Calculated properties

GGA-PBEsol gives the band of the symmetric Hf-Cl stretch of Cl bonded to Hf (one mode per cell) at the reacting site after the step Zn-O-H* + HfCl4 → Zn-O-HfCl3* + HCl (earlier: ZnMe2 binds at O-H and loses Me as CH4, then H2O replaces the grafted group's Me with OH, releasing CH4) on α-cristobalite SiO2(101) with 4.9 single silanols per nm² (1.6 nm² cell) (remark: not checked against measurements; the product may have lower forms; less sure, as it couples to atoms that were held; rough, from few k-points) a total in-plane IR intensity per cell (both components added) of 26 km/mol.